Simulation summary

Compound, Case, Method, Remark, Estimated kinetic energy of outward center-of-mass motion of escaped HfCl₃(OH) for a recoil of 7.519 eV [eV], Estimated kinetic energy of outward center-of-mass motion of escaped HfCl₃(OH) for a recoil of 8.178 eV [eV], Estimated kinetic energy of outward center-of-mass motion of escaped HfCl₃(OH) for a recoil of 13.63 eV [eV], Estimated kinetic energy of outward center-of-mass motion of escaped HfCl₃(OH) for a recoil of 22.71 eV [eV]
"amorphous HfO2 with 6.7 OH per nm², then modified (added HCl: 5.0 per nm²)", "recoil ejection of HfCl2 from the surface, outward normal recoil direction for the entire HfCl₂ unit, held by 4 Hf-O and 1 Hf-Cl bonds to the surface, Hf 1.85 Å below the uppermost atom, 1.19 nm² slab at 0 K", r²SCAN molecular dynamics, not checked against measurements; a learned potential made the glass, 0.44, 0.99, 5.11, 12.63